Task: estimate the LDA on r2SCAN+rVV10 geometries result for a freestanding (001)-oriented ZrO2 thin film 6 cation layers thick, cut from the ferroelectric orthorhombic Pca2_1 phase (polar axis along c, 1×2 cell of 53 Å² with 1 Ca on Zr sites in the middle layers, 1 O vacancy, and 2 each of OH⁻ added on the positive face and H⁺ on the negative face) (remark: not checked against measurements; includes a rearrangement of a face; sensitive to the arrangement of H; its sign can depend on which middle layer the dopants took).
Answer: vacuum-level step change ΔΔE_vac (doped minus undoped, positive minus negative side of the polarisation) -1.23 eV

Task: estimate the LDA on r2SCAN+rVV10 geometries result for a slab model of the monoclinic Hf0.5Zr0.5O2 (-111) surface (P21/c, free-standing, 6 cation layers) (Hf and Zr in alternate planes, with 2 H2O taken up on each face, doped with 2 Y for Hf and 1 O vacancy per 44 Å² cell, dopants in the second cation layer at the face with the higher vacuum level before doping) (remark: not checked against measurements; sensitive to the arrangement of H).
Answer: dopant-induced change in the vacuum energy difference across the slab (surface with higher E_vac before doping minus the opposite surface) -0.13 eV

Task: estimate the r2SCAN on r2SCAN+rVV10 geometries result for a free-standing (101) slab of tetragonal (P42/nmc) ZrO2 with 6 cation layers (indexed on a 3.6 × 3.6 × 5.2 Å cell, with 2 H2O taken up on each face, doped with 1 Ge for Zr per 45 Å² cell, dopants in the outermost cation layer) (remark: not checked against measurements; sensitive to the arrangement of H).
Answer: change in E_vac(dopant side) − E_vac(far side) due to doping 0.34 eV

Task: estimate the LDA on r2SCAN+rVV10 geometries result for a free-standing (101) slab of tetragonal (P42/nmc) Hf0.5Zr0.5O2 with 6 cation layers (indexed on a 3.6 × 3.6 × 5.2 Å cell, Hf and Zr in alternate planes, with 2 H2O taken up on each face, doped with 1 Sr for Hf and 1 O vacancy per 45 Å² cell, dopants in the middle layers) (remark: not checked against measurements; sensitive to the arrangement of H; its sign can depend on which middle layer the dopants took).
Answer: dopant-induced change in the vacuum energy difference across the slab (surface with higher E_vac before doping minus the opposite surface) -0.05 eV

Task: estimate the PBEsol on r2SCAN+rVV10 geometries result for a free-standing (101) slab of tetragonal (P42/nmc) ZrO2 with 6 cation layers (indexed on a 3.6 × 3.6 × 5.2 Å cell, with 2 H2O taken up on each face, doped with 1 La for Zr and 1 interstitial H per 45 Å² cell, dopants in the outermost cation layer) (remark: not checked against measurements; includes a lasting rearrangement of the host; sensitive to the arrangement of H).
Answer: change in E_vac(dopant side) − E_vac(far side) due to doping -0.47 eV

Q: What does LDA on r2SCAN+rVV10 geometries give for a freestanding ZnO thin film with (0001) orientation and 7 cation layers derived from the wurtzite structure (P63mc) (2×2 cell (36 Å²), OH⁻ on the +P face and H⁺ on the −P face, 2 each, 1 Ca-for-Zn substitution(s) in the outermost cation layer at the +P surface) (remark: not checked against measurements; sensitive to the arrangement of H)?
A: The vacuum-level step change ΔΔE_vac (doped minus undoped, positive minus negative side of the polarisation) is 0.40 eV.

Q: What does r2SCAN+rVV10 give for a free-standing (101) slab of tetragonal (P42/nmc) Hf0.5Zr0.5O2 with 6 cation layers (indexed on a 3.6 × 3.6 × 5.2 Å cell, Hf and Zr in alternate planes, with 2 H2O taken up on each face, doped with 2 Gd for Hf and 1 O vacancy per 45 Å² cell, dopants in the outermost cation layer at the face with the higher vacuum level before doping) (remark: not checked against measurements; sensitive to the arrangement of H)?
A: The dopant-induced change in the vacuum energy difference across the slab (surface with higher E_vac before doping minus the opposite surface) is -1.66 eV.

Q: What does r2SCAN on r2SCAN+rVV10 geometries give for a freestanding (001)-oriented Hf0.5Zr0.5O2 thin film 6 cation layers thick, cut from the ferroelectric orthorhombic Pca2_1 phase (c polar axis, Hf and Zr ordered in alternate planes, 1×2 lateral cell, 2 pairs of OH⁻ (positive face) and H⁺ (negative face), 2 Ga at Hf sites plus 1 O vacancy per 53 Å² cell, dopants in the surface cation layer of the positive face) (remark: not checked against measurements; sensitive to the arrangement of H)?
A: The vacuum-level step change ΔΔE_vac (doped minus undoped, positive minus negative side of the polarisation) is 0.10 eV.